BN (space group F-43m), S_N-C_N associate, charge 0, Cs symmetry, atom: the defect's C, with 4 B as neighbours by RPBE at r2SCAN's lattice => single-atom (Einstein) wavenumber (stiffest axis, with all other atoms held) 1024 cm-1